| formula | symmetry | case | functional | lowest ω_opt(Γ) (< 0 if imaginary) [cm-1] |
|---|---|---|---|---|
| Cr4Ru | I4/m | under biaxial strain of -1% in the (001) plane | r2SCAN | 179.8 |
| CsKPdC2 | P3m1 | - | LDA | 37.49 |